- lithium aluminum oxide (001) (No. 92), 7.8 Å film: PET-MAD-S 1.6 (machine-learned potential) surface energy 1.84 J/m2
- Al2PAs (P-4m2), neutral As vacancy, 64-atom cell: PBEsol mean outward shift of the defect site's first shell of neighbours -0.299 Å, largest shift of a host atom 0.375 Å